Simulation summary

BEEF-vdW run on CdTiBr6 (space group R-3) finished: bulk modulus K = 20 GPa
AM05 run on Ca2PdAu (space group Fm-3m) finished: density of states within about 0.2 eV of the Fermi energy = 0.465 states/eV per atom, avg. Fermi velocity v_F = 6.886 10⁵ m/s
PET-MAD-S 1.6+D3(BJ) (machine-learned potential) run on Cd2MgCaSe4 (space group P2/m) (remark: without LO-TO splitting) finished: highest phonon wavenumber at q = 0 (without LO–TO splitting) = 251 cm^-1
DFT (PBEsol) run on KNbO₃ (space group No. 99), -4.5% uniaxial deformation along [001] finished: energy difference ΔE with respect to the unstrained lattice = 16.24 meV per atom
HSE06 hybrid DFT run on CsPbTlCl₆ (space group No. 149), (112̄0)-plane biaxial strain: -1% finished: theoretical bandgap energy = 2.99 eV
r2SCAN+D3(BJ) run on BeCdSn2P4 (space group I-4) finished: ΔE_f = -0.21 eV atom⁻¹
HSE06 hybrid DFT run on HfRhPtAu (space group No. 47) finished: lowest zone-center optical phonon frequency (negative if imaginary) = 97.22 cm^-1
optB88-vdW run on Pb₃Hg₂Se₅ (space group No. 160) finished: average volume per atom = 36.8 Å^3/atom